DFT results

r2SCAN+rVV10 gives the neutral strontium vacancy in SrCr2As2 (space group I4/mmm) (supercell size: 25 atoms) (remark: not the ground state) an electronic density of states near the Fermi level (within about 0.4 eV) of 0.526 states/eV per atom, a spin polarization near the Fermi level of -10.70 %, a total spin moment per cell of 29.31 Bohr magnetons and a maximum local spin moment of 2.881 Bohr magnetons.
hybrid DFT (HSE06) predicts that a neutral Sn vacancy (4-fold site) in Sr2AuZn4Sn3 (space group P-4m2) (30-atom cell) has an electronic density of states near the Fermi level (within about 0.4 eV) of 0.318 states/eV per atom.
vdW-DF2 gives Zn2Ga3AlIn2 (space group C2/m) an electronic density of states near the Fermi level (within about 0.4 eV) of 0.367 states/eV per atom.
DFT (LDA) predicts that Zr5Pb3Sn (space group P63/mcm) has an electronic density of states near the Fermi level (within about 0.4 eV) of 0.637 states/eV per atom.
hybrid DFT (HSE06) predicts that palladium-site zinc in BaPd3Ga2 (space group P6/mmm) (substituted fraction x = 1/18) has an electronic density of states near the Fermi level (within about 0.4 eV) of 0.312 states/eV per atom.
optB88-vdW predicts that Hf3WAl8 (space group R3m) has an electronic density of states near the Fermi level (within about 0.4 eV) of 0.484 states/eV per atom.
DFT (LDA) predicts that Hf5Sn3 (space group P63/mcm) has an electronic density of states near the Fermi level (within about 0.4 eV) of 0.631 states/eV per atom.
DFT (PBEsol) gives titanium-site rhodium in C54 TiSi2 (space group Fddd) (substituted fraction x = 1/12) an electronic density of states near the Fermi level (within about 0.4 eV) of 0.347 states/eV per atom.